| compound | symmetry | case | theory | remark | result |
|---|---|---|---|---|---|
| wurtzite aluminium nitride | P63mc | complex formed by a substitutional gallium impurity at the aluminum site and a vacant nitrogen site, charge +2, spin 1/2, about Cs symmetry, nucleus: N with 3 Al at 1.88 to 1.91 Å and 1 Ga at 1.90 Å, 1.9 Å from the atom with the most spin | r2SCAN on HSE06 geometries | - | quadrupole coupling eQVzz/h of ¹⁴N 1.52 MHz; net spin on the atom (in its Voronoi cell) 0.049 electrons |
| Al(C2H5)Br2 adsorbed on Al-terminated D023-ZrAl3(110) | - | - | rev-vdW-DF2 | this method missed its lab check | adsorption energy (negative if bound) -2.10 eV; formation energy (against Al(s), HBr(g), CH4(g) and H2(g)) -2.84 eV |
| a single Zn adatom on Cu(110) | - | - | PBEsol | the same calculation in r2SCAN+rVV10 missed its lab check on barriers | hopping diffusion barrier in the easiest direction 0.260 eV; hopping diffusion barrier in the second easiest direction 0.787 eV; barrier for exchange with a surface atom 0.318 eV |
| the aqueous cleavage of the Y-O bond of YCl2(H2O)-OY(OH)2(H2O) (a cluster model of Y2O3) by H2O2 (keeping its O-O bond) | - | 3 further explicit waters, etchant at 1 mol/L, a path on which the metal first binds the new group | ωB97M-V/SMD//B3LYP-D4 | this method missed its lab check; the metal has fewer neighbors than in many solids, so may react far more easily than its film; the metal may hold too few waters; ωB97M-V's barriers on metals are below measured ones; forms with a further bridge, which can be much lower, were left out | Gibbs energy barrier at 25 °C (largest rise from the reactants or any minimum reached first) 49.8 kJ/mol; log10 of the Eyring rate per bond in s⁻¹ (25 °C, 1 mol/L of etchant) 4.1 |
| isolated Pt adatom on strained Al(111) (in-plane εxx = εyy = −3%) | - | - | r2SCAN+rVV10 | - | distance to the nearest Al atom (at its lowest site) 2.36 Å; height above the clean surface's outermost atom (at its lowest site) 1.70 Å; Bader charge (at its lowest site) -1.97 e; magnitude of its Hirshfeld spin moment (at its lowest site) 0.00 μB; energy in the hcp hollow less that in the fcc hollow 0.095 eV |
| amorphous SiO_x network with stoichiometry x = 1.5 (represented by Si44O66) | - | one triplet O2 molecule, at one cell's bottleneck, in a ring of 7 Si and 7 O atoms, centred 2.32 Å from the nearest atom of the undisturbed glass, closest contact O to O 2.50 Å, at the transition state | r2SCAN+rVV10 | the glass is a bond-switching model; the search can miss sites where the gas takes an electron or reacts | Bader charge of the molecule -0.06 e; share of the free molecule's spin that stays on it 0.97; bond length in the molecule 1.225 Å; largest displacement of an atom of the glass 0.33 Å; strain energy of the glass 0.30 eV |
| 4H-carborundum | - | complex formed by a substitutional boron impurity at the carbon site and a substitutional magnesium impurity at the silicon site, on the quasi-cubic site of C and the quasi-cubic site of Si, net spin 1 μB at charge +2 and 2 μB at charge +1 | DD-r2SCAN | it has rearranged away from the named sites; one charge is never the lowest (negative U); the same atoms are lower as another defect; from an extrapolated curve; such barriers missed their lab check, and real ones can be far lower | classical capture barrier from the configuration-coordinate curves (electron capture at charge +2) 1.21 eV; classical capture barrier from the configuration-coordinate curves (hole capture at charge +1) 0.98 eV |
| the gas-phase dissociation GeMe2(tBu) → GeMe2 + tBu | - | - | CCSD(T)//ωB97X-D3(BJ) | not checked against measurements; a structure keeps a stray imaginary mode | bond dissociation energy at 0 K 1.81 eV |
| niobium disilicide | P6222 | vacancy-assisted sodium migration, on Si's site, paired with a vacancy of Si | optB86b-vdW on r2SCAN geometries | the same calculation in r2SCAN missed its lab check | activation energy of diffusion at a fixed vacancy concentration 0.73 eV |
| GaMe3 adsorbed on bare rutile GeO2(110) | - | coverage 0.93 per nm², intact | RPBE-D3//r2SCAN+rVV10 | not checked against measurements; depends on the slab's thickness; at best metastable, as a reacted form is lower in r2SCAN+rVV10 | adsorption energy (negative if bound) -0.67 eV |
| Ru(C10H12N2O8)(OH)²⁻ ion in water solution | - | octahedral, doublet, ligand bound by 2 amine N and 3 carboxyl O; ligand, in any protonation state: ethylenediaminetetraacetate | B3LYP-D4/C-PCM with 12 explicit outer waters | - | mean bond length from Ru to the ligand's carboxyl O 2.056 Å; mean bond length from Ru to the ligand's amine N 2.117 Å; mean bond length from Ru to hydroxide 1.991 Å; number of hydrogen bonds donated to the outer waters 1; number of hydrogen bonds accepted from the outer waters 11 |
| the reaction SiHCl3* → SiCl3* + H* on Ru/Si-terminated CsCl-type RuSi(110) precovered with 12.3 O per nm² | - | 0.97 nm² cell | RPBE//rev-vdW-DF2 | the surface itself rearranges; the layer rearranges into a lower form than its reference; the layer has a lower arrangement that the search missed; the barrier may be too high, as the path starts above the reactants' lowest state; counts from the reactant's rearranged layer; the top may be too high, as its layer is in a higher form than the reactant's; the search may have missed a lower arrangement of the layer; may include a further rebuilding of the surface; the reactant is unbound in this method, so this means little | activation barrier from the adsorbed reactant 2.22 eV |
| Al2O3 on (0001)-oriented Al0.25Ga0.75N | - | O atom (bonded to 3 Al at 1.78 to 2.05 Å; 2.3 Å from the defect's centre; 3.4 Å into the amorphous Al2O3 from the interface at the Ga face (0001) of Al0.25Ga0.75N) at an O vacancy (charge 0; 2.7 Å into the amorphous Al2O3 from the interface at the Ga face (0001) of Al0.25Ga0.75N) in a stack | PBEsol ΔSCF on HSE06 geometries | atoms' shifts narrowly missed their lab check; one small model of the interface; the glass has partly ordered; atoms move off their sites | core-level O 1s binding-energy shift (relative to the mean line inside the amorphous Al2O3 without the defect) -0.49 eV; initial-state part of the O 1s shift (relative to the mean line inside the amorphous Al2O3 without the defect) -0.26 eV; final-state (screening) part of the O 1s shift (relative to the mean line inside the amorphous Al2O3 without the defect) -0.23 eV |
| bare Ru(0001) | - | C atom (in C5H4; bonded to H and 2 C, and to Ru of the surface; C-C 1.47 to 1.48 Å, C-surface Ru 2.10 Å; one of 2 alike) of the adsorbed product of the step C5H5* → C5H4* + H* (earlier: Cp is adsorbed alone), coverage 0.99 per nm² | RPBE ΔSCF on r2SCAN+rVV10 geometries | not checked against measurements; the product may have lower forms | core-level C 1s binding-energy shift (relative to C bonded to H and 2 C in gaseous CpH, C-C 1.35 to 1.46 Å, after adding the adsorbate-free surface's work function) -1.69 eV |
| Al7BN8 | Cm | interstitial chromium, an ordered alloy | r2SCAN | - | distance from the Cr atom to its nearest neighbour, N (charge +3) 1.94 Å; distance from the Cr atom to its nearest neighbour, B (charge +1) 1.94 Å; distance from the Cr atom to its nearest neighbour, B (charge 0) 1.78 Å; distance from the Cr atom to its nearest neighbour, B (charge -1) 1.72 Å; distance from the Cr atom to its nearest neighbour, B (charge -2) 1.78 Å; distance from the Cr atom to its nearest neighbour, B (charge -3) 1.82 Å |
| amorphous indium zinc oxide with an atomic In:Zn ratio of 5:1 | - | O atom (bonded to 4 In; 3.62 Å from the defect) at interstitial H (charge -1; as a hydroxyl; nearest metals Zn at 2.5 Å, Zn at 2.7 Å, In at 2.8 Å, In at 2.8 Å and In at 2.9 Å) | r2SCAN | not checked against measurements; a learned potential made the glass; it may ionize in a larger cell; metals trap two of the electrons, and in HSE06 such forms are almost never as stable as charge +1; without the cell's charged background, about 0.2 eV higher per unit of positive charge; with the core hole its sign may differ | initial-state O 1s binding-energy shift (relative to its element's mean in the defect-free film) 0.23 eV; initial-state O 1s binding-energy shift (relative to the same atom without the defect) 0.17 eV |